Calculated properties

crystal & space group & functional & result \\
\hline
TeCl & C2/m & r2SCAN+D4 & lowest optical phonon frequency 40 cm-1; maximum phonon frequency ω$_{max}$ at Γ (with NAC) 328 cm-1; summed width of the hyperbolic frequency windows 188 cm-1; wavenumber of the lowest infrared-active vibration 53 cm-1 \\
monoclinic PbS$_2$C$_2$N$_2$ & C2/c & r2SCAN+rVV10 & lowest optical phonon frequency 31 cm-1; maximum phonon frequency ω$_{max}$ at Γ (with NAC) 2108 cm-1; summed width of the hyperbolic frequency windows 159 cm-1; wavenumber of the lowest infrared-active vibration 44 cm-1 \\
Ta2O4ICl & Amm2 & r2SCAN+rVV10 & lowest optical phonon frequency 49 cm-1; maximum phonon frequency ω$_{max}$ at Γ (with NAC) 851 cm-1; summed width of the hyperbolic frequency windows 541 cm-1 \\
tetragonal RhVO$_4$ (rhodium vanadium oxide) & I4$_1$md & r2SCAN+rVV10 & lowest optical phonon frequency -131 cm-1; maximum phonon frequency ω$_{max}$ at Γ (with NAC) 822 cm-1 \\
demicheleite-(Cl) (BiSCl) & - & r2SCAN+rVV10 & lowest optical phonon frequency 28 cm-1; maximum phonon frequency ω$_{max}$ at Γ (with NAC) 305 cm-1 \\
monoclinic ZnMoO$_4$ (zinc molybdenum oxide) & P2/c & r2SCAN+D4 & lowest optical phonon frequency 95 cm-1; maximum phonon frequency ω$_{max}$ at Γ (with NAC) 903 cm-1; summed width of the hyperbolic frequency windows 612 cm-1 \\
monoclinic AuGeSb$_2$Se$_5$ & P2/m & r2SCAN+rVV10 & lowest optical phonon frequency -28 cm-1; maximum phonon frequency ω$_{max}$ at Γ (with NAC) 241 cm-1 \\
monoclinic LaICl$_2$ & P2$_1$/m & r2SCAN+rVV10 & lowest optical phonon frequency 71 cm-1; maximum phonon frequency ω$_{max}$ 256 cm-1 \\
rhombohedral LiInSe$_2$ (lithium indium selenide) & R$\bar{3}$m & r2SCAN+rVV10 & lowest optical phonon frequency 85 cm-1; maximum phonon frequency ω$_{max}$ at Γ (with NAC) 332 cm-1 \\
PbI2 & Pnma & r2SCAN+rVV10 & lowest optical phonon frequency 24 cm-1; maximum phonon frequency ω$_{max}$ 117 cm-1 \\
orthorhombic K$_2$CrO$_4$ (potassium chromium oxide) & Pnma & r2SCAN+rVV10 & lowest optical phonon frequency 37 cm-1; maximum phonon frequency ω$_{max}$ at Γ (with NAC) 992 cm-1; frequency of K vibrating in phase with its periodic images 138 cm-1 \\
ScAlSe3 & C2/m, no. 12 & r2SCAN+rVV10 & lowest optical phonon frequency 40 cm-1; maximum phonon frequency ω$_{max}$ at Γ (with NAC) 446 cm-1; summed width of the hyperbolic frequency windows 175 cm-1; wavenumber of the lowest infrared-active vibration 92 cm-1 \\
zircon-type VScO$_4$ & - & r2SCAN+rVV10 & lowest optical phonon frequency 95 cm-1; maximum phonon frequency ω$_{max}$ at Γ (with NAC) 982 cm-1 \\
MoO3 & Pm & r2SCAN+rVV10 & lowest optical phonon frequency 63 cm-1; maximum phonon frequency ω$_{max}$ at Γ (with NAC) 1078 cm-1 \\
orthorhombic CsAgBr$_2$ (cesium silver bromide) & Cmcm & r2SCAN+rVV10 & lowest optical phonon frequency 25 cm-1; maximum phonon frequency ω$_{max}$ at Γ (with NAC) 159 cm-1; frequency of Ag vibrating in phase with its periodic images 78 cm-1 \\
PbHgSnTe3 & R3m & r2SCAN+rVV10 & lowest optical phonon frequency 25 cm-1; maximum phonon frequency ω$_{max}$ at Γ (with NAC) 160 cm-1 \\
orthorhombic ZrOF$_2$·2H$_2$O & Pnnm & r2SCAN+rVV10 & lowest optical phonon frequency -53 cm-1; maximum phonon frequency ω$_{max}$ at Γ (with NAC) 3397 cm-1 \\
rhombohedral AgVO$_3$ (silver vanadium oxide) & R3c & r2SCAN+rVV10 & lowest optical phonon frequency 82 cm-1; maximum phonon frequency ω$_{max}$ at Γ (with NAC) 889 cm-1 \\
orthorhombic Ba$_2$HgO$_3$ (barium mercury oxide) & Immm & r2SCAN+rVV10 & lowest optical phonon frequency -129 cm-1; maximum phonon frequency ω$_{max}$ at Γ (with NAC) 508 cm-1 \\
orthorhombic Y-Rh-Zn compound YRh$_2$Zn$_3$ & Pma2 & DFT-r2SCAN & lowest optical phonon frequency 29 cm-1; highest zone-centre vibrational wavenumber excluding the longitudinal-optical (LO) shift 280 cm-1; frequency of Y vibrating in phase with its periodic images 106 cm-1 \\
monoclinic AlN$_3$Cl$_2$ & C2/m & r2SCAN+rVV10 & lowest optical phonon frequency 87 cm-1; maximum phonon frequency ω$_{max}$ at Γ (with NAC) 2285 cm-1; summed width of the hyperbolic frequency windows 310 cm-1; wavenumber of the lowest infrared-active vibration 147 cm-1 \\
orthorhombic CaN$_6$ & Fddd & r2SCAN+rVV10 & lowest optical phonon frequency 53 cm-1; maximum phonon frequency ω$_{max}$ at Γ (with NAC) 2258 cm-1; summed width of the hyperbolic frequency windows 183 cm-1; wavenumber of the lowest infrared-active vibration 190 cm-1 \\
orthorhombic CsCuSe$_4$ (cesium copper selenide) & P2$_1$2$_1$2$_1$ & r2SCAN+rVV10 & lowest optical phonon frequency 18 cm-1; maximum phonon frequency ω$_{max}$ at Γ (with NAC) 242 cm-1; frequency of Cs vibrating in phase with its periodic images 63 cm-1 \\
trigonal Ba$_3$Hg$_2$O$_5$ (barium mercury oxide) & P$\bar{3}$m1 & r2SCAN+rVV10 & lowest optical phonon frequency 9 cm-1; maximum phonon frequency ω$_{max}$ at Γ (with NAC) 717 cm-1; summed width of the hyperbolic frequency windows 258 cm-1 \\
monoclinic LiBe$_2$F$_5$ (lithium beryllium fluoride) & P2$_1$ & r2SCAN+rVV10 & lowest optical phonon frequency 53 cm-1; maximum phonon frequency ω$_{max}$ at Γ (with NAC) 1089 cm-1; summed width of the hyperbolic frequency windows 606 cm-1; wavenumber of the lowest infrared-active vibration 88 cm-1 \\
cubic K-Au-In-Bi compound K$_4$AuIn$_{12}$Bi$_{10}$ & I$\bar{4}$3m & r2SCAN+rVV10 & lowest optical phonon frequency 18 cm-1; highest zone-centre vibrational wavenumber excluding the longitudinal-optical (LO) shift 156 cm-1; frequency of K vibrating in phase with its periodic images 53 cm-1 \\
tetragonal UK$_2$GeO$_6$ & P4$_2$/m & r2SCAN+rVV10 & lowest optical phonon frequency 33 cm-1; maximum phonon frequency ω$_{max}$ at Γ (with NAC) 875 cm-1; summed width of the hyperbolic frequency windows 310 cm-1; wavenumber of the lowest infrared-active vibration 33 cm-1 \\
tetragonal Ti$_3$SnH$_2$ (titanium tin hydride) & P4$_2$/mmc & DFT-r2SCAN & lowest optical phonon frequency 109 cm-1; highest zone-centre vibrational wavenumber excluding the longitudinal-optical (LO) shift 1478 cm-1; frequency of H vibrating in phase with its periodic images 1259 cm-1 \\
2H-MoS$_2$ & P6$_3$/mmc & r2SCAN+rVV10 & lowest optical phonon frequency 25 cm-1; maximum phonon frequency ω$_{max}$ at Γ (with NAC) 475 cm-1 \\
orthorhombic TlPb$_2$InS$_4$ (thallium lead indium sulfide) & Cmmm & r2SCAN+rVV10 & lowest optical phonon frequency 37 cm-1; maximum phonon frequency ω$_{max}$ at Γ (with NAC) 263 cm-1 \\
K3Cu8Te10 & Immm & DFT-r2SCAN & lowest optical phonon frequency -23 cm-1; highest zone-centre vibrational wavenumber excluding the longitudinal-optical (LO) shift 190 cm-1 \\
TaO2(ClO2) & P21 & r2SCAN+rVV10 & lowest optical phonon frequency 47 cm-1; maximum phonon frequency ω$_{max}$ at Γ (with NAC) 960 cm-1; summed width of the hyperbolic frequency windows 588 cm-1; wavenumber of the lowest infrared-active vibration 83 cm-1 \\